Co2BeSi2 in P-3m1 | DFT (r2SCAN) | volume 10.9 Å³ per atom